According to TPSS, V2Sn (I4/mmm) (+4.5% biaxial strain in the (001) plane) has an electronic DOS in a window of about ±0.2 eV centered on the Fermi energy of 0.595 states/eV per atom and an average Fermi velocity of 3.009 10⁵ m/s. According to DD-r2SCANH, NaCaScF6 (P3) has a theoretical band gap of 11.84 eV. According to HSE06, LaZrNbO6 (P-31c) has an elastic stiffness c33 of 154.3 GPa, an elastic stiffness c44 of 55.51 GPa, a polycrystalline Poisson's ratio ν (Hill average) of 0.320, a polycrystalline longitudinal sound velocity of 6.401 km s⁻¹, a S-wave velocity of the polycrystalline material of 3.295 km s⁻¹ and an elastic Debye temperature θ<sub>D</sub> of 452.3 K. At the PBEsol level, LuAg<sub>2</sub> (P6/mmm) (on the lattice of LuIn2) shows an electronic DOS in a window of about ±0.2 eV centered on the Fermi energy of 0.743 states/eV per atom and an average Fermi velocity of 5.390 10⁵ m/s.